compound, case, method, remark, log10 of the uptake rate on TiN(100) over that on Si3N4 (150 °C), log10 of the uptake rate on TiN(100) over that on Si3N4 (250 °C), log10 of the uptake rate on TiN(100) over that on Si3N4 (350 °C)
clean (100) face of TiN versus amorphous Si₃N₄ carrying 4.3 NH₂ and 4.3 NH groups per square nanometer, "initial uptake of RuO4 after the inhibitor pivalic acid (100 Pa; a layer with a one-molecule gap in each cell wherever it stays), gas-phase precursor at a pressure of 10 Pa", transition-state theory on rev-vdW-DF2//r2SCAN+rVV10 (no better than guessing on published processes), "this method missed its lab check on sticking probabilities; first steps on ideal surfaces, not a film's selectivity; one patch of a glass that a learned potential made; the slab has a lower form; this approach missed its lab check on selectivity; uptake on Si3N4 is rough; uptake on TiN(100) is rough", 11.2, 9.8, 9.2